ZnNbF6 (space group P312)
functional: rSCAN
electronic density of states near the Fermi level (within about 0.2 eV): 1.546 states/eV per atom

Hf2TiVN (space group P4/mmm), on the lattice of Hf2TiTaN
functional: rev-vdW-DF2
electronic density of states near the Fermi level (within about 0.2 eV): 0.903 states/eV per atom
max. atomic spin moment m$_s$: 0.000 μB

Hf$_5$Mo (space group Cmmm, No. 65)
functional: r2SCAN+SOC
electronic density of states near the Fermi level (within about 0.2 eV): 0.948 states/eV per atom

Pb2GeSn (space group Pmm2), at 1.5 GPa
functional: mBEEF
electronic density of states near the Fermi level (within about 0.2 eV): 0.221 states/eV per atom

Pd$_5$In$_2$Cu (space group I4/mmm, No. 139)
functional: vdW-DF-cx
remark: doubtful
electronic density of states near the Fermi level (within about 0.2 eV): 0.439 states/eV per atom

Ti$_3$MoAl$_2$ (space group P-3m1, No. 164)
functional: LDA (VWN)
electronic density of states near the Fermi level (within about 0.2 eV): 0.471 states/eV per atom

La$_2$PtMgN (space group P4/mmm, No. 123)
functional: r²SCAN
electronic density of states near the Fermi level (within about 0.2 eV): 0.472 states/eV per atom

VRhZn (space group P4/nmm, No. 129), under biaxial strain of -1% in the (001) plane
functional: GGA-PBEsol
remark: doubtful: the average over energy may be far from the value at the Fermi level itself, and can even change the other way
electronic density of states near the Fermi level (within about 0.2 eV): 0.648 states/eV per atom

VMoSe$_3$Te (space group P3m1, No. 156)
functional: HSE06+D3(BJ)
electronic density of states near the Fermi level (within about 0.2 eV): 0.086 states/eV per atom
degree of spin polarisation around E$_F$: 49.18 %
max. atomic spin moment m$_s$: 1.240 μB

Ca2ZnCd3Ga2Al2 (space group C2), +2.25% shear strain between [001] and [010]
functional: N12
electronic density of states near the Fermi level (within about 0.2 eV): 0.315 states/eV per atom
ΔE vs. the undeformed cell: 1.113 meV per atom
shear stress: 0.778 GPa

MgYAu$_2$Zn$_2$ (space group P-3m1, No. 164)
functional: SCAN+rVV10
electronic density of states near the Fermi level (within about 0.2 eV): 0.391 states/eV per atom

PdNiCuSn (space group I-4m2, No. 119)
functional: rev-vdW-DF2
electronic density of states near the Fermi level (within about 0.2 eV): 0.462 states/eV per atom
⟨v$_F$⟩: 6.169 10⁵ m/s

vanadium(IV) selenide (space group P6$_3$mc, No. 186), constrained to the VS$_2$ lattice
functional: rVV10+SOC
electronic density of states near the Fermi level (within about 0.2 eV): 0.778 states/eV per atom

CaRhSi$_3$ (space group I4mm, No. 107)
functional: rSCAN
electronic density of states near the Fermi level (within about 0.2 eV): 0.367 states/eV per atom

SrCu (space group R-3m)
functional: rev-vdW-DF2
electronic density of states near the Fermi level (within about 0.2 eV): 0.584 states/eV per atom

Sr$_4$La$_2$AlInO$_2$ (space group I4/mmm, No. 139), constrained to the Ca$_4$La$_2$AlInO$_2$ lattice
functional: r²SCAN
electronic density of states near the Fermi level (within about 0.2 eV): 0.277 states/eV per atom

Be$_2$Ta (space group P6/mmm, No. 191)
functional: MS-B86bl
electronic density of states near the Fermi level (within about 0.2 eV): 0.310 states/eV per atom
⟨v$_F$⟩: 5.533 10⁵ m/s

SrAgCuSi$_2$ (space group I-4m2, No. 119)
functional: DFT-LDA
electronic density of states near the Fermi level (within about 0.2 eV): 0.306 states/eV per atom

V2Ir3 (space group I4/mmm)
functional: r²SCAN
electronic density of states near the Fermi level (within about 0.2 eV): 1.387 states/eV per atom

Zr3Te5Se (space group R3)
functional: HSE06+D3(BJ)
electronic density of states near the Fermi level (within about 0.2 eV): 0.177 states/eV per atom
Voigt–Reuss–Hill shear modulus: 30.62 GPa
Young's modulus (Voigt–Reuss–Hill average): 71.89 GPa
elastic tensor component C$_{11}$: 90.35 GPa
elastic tensor component C$_{12}$: 14.25 GPa
elastic tensor component C$_{13}$: 14.83 GPa

ZrSn2Se6 (space group R-3)
functional: DFT-LDA
electronic density of states near the Fermi level (within about 0.2 eV): 0.309 states/eV per atom

Ag2In5Al (space group I4/mmm)
functional: GGA-PBEsol
electronic density of states near the Fermi level (within about 0.2 eV): 0.457 states/eV per atom
elastic tensor component C$_{11}$: 60.46 GPa
elastic tensor component C$_{12}$: 60.19 GPa
elastic tensor component C$_{13}$: 51.45 GPa
elastic tensor component C$_{33}$: 75.51 GPa
elastic tensor component C$_{44}$: 2.62 GPa

CaMgZn$_2$Al (space group I-4m2, No. 119)
functional: HSE
electronic density of states near the Fermi level (within about 0.2 eV): 0.384 states/eV per atom

BaZnAuGa$_2$ (space group Imm2, No. 44)
functional: r²SCAN
electronic density of states near the Fermi level (within about 0.2 eV): 0.432 states/eV per atom
direction-averaged ω$_p$: 4.906 eV
(ρλ)_avg over directions: 15.31 10⁻¹⁶ Ω m²